{"compound": "In2Al5N4As3", "space_group": "Cm", "method": "r2SCAN", "mean distance from the Al site to its first shell of neighbours [Å]": 1.963}